First-principles data

RhIn2(101) slab (I4/mcm), 10.7 Å film / hybrid DFT (HSE06) / computed band gap 0.00 eV
Ag2AlF5(010) slab (Immm), 14.0 Å film / DFT (r2SCAN) / computed band gap 1.40 eV